Within DFT-PBEsol, NbAu4Ag in P4/mmm is found to have a volume per atom of 16.9 A^3/atom. Within DFT-r2SCAN, Zn3Co in I4/mmm (remark: doubtful: it includes the strain energy of another functional's geometry) is found to have a formation energy from the elements of 0.03 eV atom⁻¹. Within DFT-PBEsol, SrMg2Ge2 in I4/mmm is found to have an electronic DOS in a window of about ±0.4 eV centered on the Fermi energy of 0.362 states/eV per atom. Within TPSS, NbSe in P-6m2 is found to have an electronic DOS in a window of about ±0.4 eV centered on the Fermi energy of 0.684 states/eV per atom. NbTaBi2O8 in P-1 (2:2 superlattice) was studied in DFT-r2SCAN, where its average distance from Nb to its 6 nearest neighbors equals 2.018 angstrom. Within WC, Rh3Ir3Pu2B4 in P6/mmm (1:1 superlattice) is found to have an electronic DOS in a window of about ±0.4 eV centered on the Fermi energy of 1.043 states/eV per atom, a spin polarization P close to the Fermi level of 73.60 % and a highest spin moment of any atom of 4.873 μ_B. PdPtFe2SiGe in P4mm (1:1 superlattice) was studied in MS0, where its electronic DOS in a window of about ±0.4 eV centered on the Fermi energy equals 0.383 states/eV per atom, its spin polarization P close to the Fermi level equals -29.98 % and its highest spin moment of any atom equals 2.055 μ_B. GaLiCo4Ge2 in P4/nmm (2:2 superlattice) was studied in optPBE-vdW, where its volume per atom equals 11.7 A^3/atom. Within DFT-PBEsol, ZnMgSr2P2F2 in P-4m2 (1:1 superlattice) is found to have a median energy of optical transitions of 4.466 eV. VGd2AsO8 in Pmma (2:2 superlattice) was studied in HISS (remark: doubtful), where its CBM effective mass equals 2.56 m₀. NiCoWMo in P4/nmm (1:1 superlattice) was studied in SCAN+rVV10, where its net magnetic moment μ equals 0.23 μB per atom. AgAuIn4 in P-3m1 (4 + 4 superlattice) was studied in DFT-r2SCAN, where its electronic DOS in a window of about ±0.4 eV centered on the Fermi energy equals 0.326 states/eV per atom.